Calculated properties

At the r2SCAN level, the recoil ejection of HfCl2 from the surface of m-HfO2(-111) (bare, then O exchanged for 2 Cl, 0.8/nm²) (HfCl2 kicked as a unit along the outward surface normal, shared ligands included, bound by 5 Hf-O and 3 Cl-Hf bonds, Hf 1.77 Å below the topmost atom, 1.31 nm² supercell, T = 0 K) shows a mean Bader charge ⟨q_O⟩ of its bonding partners before the recoil of -1.30 e.

At the r2SCAN level, the S primary knock-on atom (PKA) in MoS2 (2H polytype, 3-fold Mo-coordinated, 150-atom supercell at 0 K, r2SCAN+rVV10 lattice constants, recoil along [-1 0.04 0.96 0.42], 4° from the nearest bond direction, impact parameter 0.2 Å to the Mo atom 2.4 Å ahead, single trajectory at a 24.8 eV recoil) (remark: not checked against measurements) shows a stored defect energy after relaxation of 6.05 eV.

At the HSE06 level, Sn on Si's site next to interstitial Na in α-quartz SiO2 [P3221] (in its lowest form at each charge) (remark: the supercell may bias an open shell's anisotropy; depends on the cell's size; not checked against measurements) shows a lowest eigenvalue of the elastic dipole tensor in charge state 0 (positive for lattice expansion) of 1.2 eV, a middle principal value of the elastic dipole tensor Pij at q = 0 (positive = expands the crystal) of 4.6 eV and a maximum eigenvalue of the elastic dipole tensor Pij for q = 0 (positive = expansive) of 20.3 eV.

According to HSE06 ΔSCF on r2SCAN+rVV10 geometries, a C atom (bonded to 3 H and Si; one of 6 alike) of intact adsorbed SiMe3(NHSiMe3) on clean m-ZrO2(-111) (at a coverage of 0.75/nm²) (remark: not checked against measurements; at best metastable, as a reacted form is lower) has a core-level C 1s binding-energy shift (relative to C bonded to 3 H and Si in gaseous SiMe3(NHSiMe3)) of 0.03 eV.

According to DD-PBE0 on HSE06 geometries, the Ge–Si complex (GeAl–SiAl) in α-Al2O3 (charge -1, spin 1/2, about C3 symmetry, nucleus: Ge with 3 O at 2.04 Å, part of the defect and with the most spin) (remark: this charge is never the stable one; the isotropic part lacks core polarization) has a ⁷³Ge Fermi contact hyperfine interaction of 48.4 MHz and an anisotropic ⁷³Ge hyperfine coupling constant b (A∥ = a + 2b) of -45.0 MHz.

At the B3LYP-D4/C-PCM level, the transition state in the aqueous cleavage of the Zr-N bond of ZrF3-NH2 (a cluster model of the oxidised surface of a nitride of Zr) by OH⁻ (3 further explicit waters, etchant at 1 mol/L, hydrolysis; at this point: Zr-N breaks) shows a Zr–N distance to the leaving group of 3.180 Å and a magnitude of the imaginary vibrational frequency of 100 cm⁻¹.

At the r2SCAN level, gallium on the hafnium site near the interface of a-HfO2 on a-InGaZn4O7 (layer: amorphous HfO2, distance from interface 1: 1.0 Å, bonded atoms: 7 O) (remark: one site in one model; shallow levels aren't counted; includes a wider rearrangement of the stack) shows a stable charge state at the VBM of amorphous InGaZn4O7 of 1 e and a stable charge state at the CBM of amorphous InGaZn4O7 of -1 e.

At the harmonic transition-state theory on r2SCAN+rVV10//rev-vdW-DF2 level, the reaction CH3OH* + F* → CH3O* + HF* on Rh(111) precovered with 9.9 F per nm² (1.01 nm² cell) (remark: the same calculation in rev-vdW-DF2 missed its lab check on clean surfaces' barriers; an adsorbed state may be short-lived; the slab's lower magnetic state isn't used) shows a log10 kb (s⁻¹ per site, unit coverages) at 300 °C of 2.0.

At the r2SCAN+rVV10 level, a freestanding Hf0.5Zr0.5O2 membrane with (110) faces and 6 cation layers, derived from the tetragonal P42/nmc polymorph (hkl for a 3.6 × 3.6 × 5.2 Å cell, Hf/Zr planes alternating, 1 × (O → 2 F) per face per 26 Å²) (remark: not checked against measurements; it may have no barrier to the lower form; only metastable) shows an E − E_min (E_min: lowest energy found for this film) of 174 meV per cation.

At the r2SCAN+rVV10 level, monolayer PtSe2 on a polar monolayer of CuGaP2Se6 (√3×√3 on 1×1 cells, rotated by 30°, the polar layer strained to fit, the polar layer's dipole away from PtSe2, which lies on its side without the Cu) (remark: not checked against measurements) shows a valence band maximum relative to the vacuum above (at 0.73 of the way from Γ to M in the supercell's folded zone) of -5.947 eV, a layer 1 contribution to the VBM (layers counted from the bottom) of 14 %, a layer 2 contribution to the VBM (layers counted from the bottom) of 86 %, an EC(supercell Γ) − E_vac(top) of -4.996 eV, a CBM weight on layer 1 from the bottom of 96 % and a CBM weight on layer 2 from the bottom of 4 %.

According to BEEF-vdW on rescaled rev-vdW-DF2 geometries, inward diffusion of Si at the Cu(100) surface (1.7 Si atoms/nm², from its most stable site on the surface to that 2.15 to 4.3 Å deep) (remark: not checked against measurements; a whole plane shifted sideways, so it may depend on the slab's size; the saddle leads to a state with a displaced host atom) has a zero-point-exclusive overall barrier height of 2.09 eV.

At the r2SCAN on r2SCAN+rVV10 geometries level, Br-doped 2H-MoTe2 (P63/mmc) with 1.56% of Te sites substituted (4.1×10²⁰ cm⁻³) (bulk layered material, dopants in the neutral charge state, periodically repeated, pristine-host r2SCAN+rVV10 cell, 3m point symmetry at the dopant site, without SOC) (remark: not checked against measurements; another form is close in energy, and other methods may prefer it; the sampled k-points may miss some valleys) shows a Fermi level relative to the conduction band minimum of the undoped host at the same electron concentration with a jellium background of 0.106 eV.

According to RPBE//rev-vdW-DF2, HCOOH(ads) → CHOH(ads) + O(ads) on Ru(0001) at a CH2CHCHCH2 precoverage of 2.0 nm⁻² (1.02 nm² of surface per periodic cell) (remark: not checked against measurements; an adsorbed state may be short-lived) has a reaction energy with each species adsorbed separately of 0.03 eV.

At the HSE06 level, zinc on the hafnium site near the interface of a-HfO2 on a-InGa3Zn2O8 (layer: amorphous HfO2, distance from interface 2: 1.3 Å, bonded atoms: 6 O) (remark: one site in one model; a metastable level; a broken-symmetry spin state; this method missed its lab check) shows a +1/0 CTL referenced to the VBM of amorphous InGa3Zn2O8 of 0.60 eV, an Ec − E(+1/0), amorphous InGa3Zn2O8 of 2.26 eV, a +1/0 CTL referenced to the VBM of amorphous HfO2 of 0.53 eV and an Ec − E(+1/0), amorphous HfO2 of 5.02 eV.

At the LAK on r2SCAN geometries level, an In atom (bonded to 6 O; 3.62 Å from the defect) at interstitial H (charge +1; as a hydroxyl; nearest metals In at 2.6 Å, In at 2.6 Å, In at 2.6 Å, In at 2.7 Å and In at 2.8 Å) in amorphous In2O3 (remark: such values missed their lab check, which had only other elements; a learned potential made the glass) shows a ¹¹⁵In NMR quadrupolar coupling parameter C_Q of 168 MHz.

According to transition-state theory with Eckart tunneling on CCSD(T)//ωB97X-D3(BJ), the gas-phase oxidative addition RhCp(CO) + HF → RhHCpF(CO) (remark: the same calculation in ωB97M-V missed its lab check on rates; may be far slower at low pressure; its basis overbinds saddles with such heavy atoms, so the barrier is probably too low) has a log10 of the high-pressure-limit rate constant (cm³ molecule⁻¹ s⁻¹) at 100 °C of -15.0, a log10 of the high-pressure-limit rate constant (cm³ molecule⁻¹ s⁻¹) at 200 °C of -14.6, a log10 of the high-pressure-limit rate constant (cm³ molecule⁻¹ s⁻¹) at 300 °C of -14.4 and a log10 of the high-pressure-limit rate constant (cm³ molecule⁻¹ s⁻¹) at 400 °C of -14.2.